Computed values

FrI4K3 [Cmmm] by r2SCAN+SOC -> hole mass (harmonic mean over directions) 1.080 m_e
CuGaIrPd [F-43m], (001)-plane biaxial strain: -2% by DFT (r2SCAN) -> lowest optical phonon at the zone centre (negative if imaginary) 135.8 cm⁻¹
Au5F8La [I-4m2] by DFT (PBEsol) -> formation energy -1.42 eV/atom
Bi4SbY5 [Immm] by rev-vdW-DF2 (remark: doubtful: it includes the strain energy of another functional's geometry) -> formation energy -1.00 eV/atom